crystal & space group & system & theory & remark & result \\
\hline
TaGa$_3$ & - & thin (100)-oriented layer, about 10 Å thick & revPBE & - & near-Fermi-level density of states (DOS, window half-width ≈ 0.2 eV) 0.428 states/eV per atom \\
GaAl$_2$Bi$_3$ & Imm2, orthorhombic & (010) face, 6.7 Å film & PBEsol & - & calculated band gap 0.00 eV \\
WMoS$_3$Se & P3m1, trigonal & vanadium replacing W, 1 in 4 & r²SCAN+rVV10 & doubtful: it includes the strain energy of another functional's geometry & ΔE$_{sub}$ -0.32 eV \\
half-Heusler MgCuBi & - & (110) face, 11.2 Å film & optB88-vdW & doubtful: it includes the strain energy of another functional's geometry & surface energy 0.68 J/m^2 \\
Sn2Ge2SeTe3 & Cm & - & PBE & doubtful: the gap is so narrow that the bands may be inverted & m$_e$* 0.20 mₑ \\
IrPtSi$_2$ & P2$_1$/m, monoclinic & - & PBE & - & a 5.472 Å; unit-cell edge length b 3.582 Å; c-axis lattice parameter 6.095 Å \\
Sr2CaReS6 & I4/m & - & PBEsol & - & ΔH$_f$ -1.21 eV/atom \\
Sn$_2$Si$_4$C$_5$Ge & Cm, monoclinic & - & RPBE & - & near-Fermi-level density of states (DOS, window half-width ≈ 0.4 eV) 0.106 states/eV per atom \\
rock-salt MgS & Fm-3m & neutral Mg vacancy, 32-atom cell, Mg-rich & SCAN & - & formation energy E$_f$ 6.01 eV \\
Mg$_2$GeSiO$_6$ & R3, rhombohedral & - & WC & - & calculated band gap 4.34 eV \\
TaW & Cmmm, orthorhombic & - & PBE & - & a 3.240 Å; unit-cell edge length b 4.616 Å; c-axis lattice parameter 4.558 Å \\
10H-PbI$_2$ & - & 2D sheet, 1 layer & PBE+D3(BJ) & - & ⟨d$_{NN}$⟩ 3.245 Å; geometric thickness (center to center of the outermost atoms) 3.812 Å; a 4.549 Å \\